Q: What does DFT-r2SCAN give for the (010) surface of BaIn2Ga [Amm2] (10.1 Å film)?
A: The average distance from each atom to its closest neighbor is 3.060 angstrom, the slab thickness between the outermost nuclei is 8.392 angstrom and the shortest nearest-neighbor distance is 2.615 angstrom.

Q: What does vdW-DF-cx give for a CaScSb(1 0 0) slab [I4/mmm, #139] (6.7-Å-thick slab) (remark: doubtful: it includes the strain energy of another functional's geometry)?
A: The E_surf is 1.14 J m⁻².

Task: estimate the r²SCAN+rVV10 result for Ag substituting for In (8-fold site) in Sr3Mg2In9 [C2/m] (1 in 18).
Answer: substitutional energy 0.01 eV

Task: estimate the WC result for an Ag2InGaTe4(1 0 0) slab [I-42m, #121] (6.3-Å-thick slab).
Answer: ionization potential (IP) 4.66 eV

Q: What does HISS give for a ScRuNiZn(1 1 0) slab [F-43m, #216] (4.3-Å-thick slab)?
A: The density of states N(E) averaged over approximately E_F ± 0.2 eV is 0.619 states/eV per atom.

Q: What does SevenNet-l3i5 (machine-learned potential) give for a Sb-on-Bi substitution (SbBi) in Au4In7Bi [P-43m, #215] (1 out of 4)?
A: The substitutional energy is 0.03 eV.

Q: What does DFT-PBEsol give for the neutral Hf vacancy (Vac_Hf) in HfZrV4 [F-43m, #216] (simulation box of 24 atoms)?
A: The density of states N(E) averaged over approximately E_F ± 0.4 eV is 1.419 states/eV per atom.

Q: What does BLYP give for an Al-on-Ni substitution (AlNi) in ZrNiSi2 [Cmcm, #63] (1 out of 8)?
A: The density of states N(E) averaged over approximately E_F ± 0.4 eV is 0.345 states/eV per atom.

Task: estimate the r²SCAN+SOC result for a Ta2WAl(1 1 0) slab [P4/mmm, #123] (7.0-Å-thick slab).
Answer: E_surf 2.49 J m⁻²

Q: What does N12 give for the neutral Co vacancy (VCo) (next to 4 Co, 1 Ir and 7 Ni) in IrCo6Ni5 [Cmmm, #65] (simulation box of 36 atoms)?
A: The density of states N(E) averaged over approximately E_F ± 0.4 eV is 1.317 states/eV per atom, the spin polarization around the Fermi energy is -52.32 %, the total magnetic moment per cell is 38.23 μ_B and the largest atomic spin magnetic moment is 1.679 μ_B.

Q: What does DFT-PBEsol give for a Pt5Al(1 0 0) slab [C2/m, #12] (17.2-Å-thick slab)?
A: The workfunction is 5.44 eV.

Q: What does DFT-HSE06 give for niobium monosulfide [P-3m1, #164]?
A: The density of states N(E) averaged over approximately E_F ± 0.4 eV is 0.479 states/eV per atom.

Q: What does DFT-PBEsol give for Ca substituting for Sr in SrPd2Al [R-3m] (1 in 8)?
A: The density of states N(E) averaged over approximately E_F ± 0.4 eV is 0.443 states/eV per atom.

Task: estimate the DFT-PBEsol result for YNiSn [P-62m, #189].
Answer: B_0 105 GPa

Task: estimate the v2-sregTM result for a Sc2Zr2Ag(1 1 0) slab [I4/mmm, #139] (4.5-Å-thick slab).
Answer: workfunction 3.59 eV

Task: estimate the vdW-DF2 result for a TiAu2(1 0 1) slab [I4/mmm, #139] (9.5-Å-thick slab).
Answer: magnetization M 0.23 Bohr magnetons per atom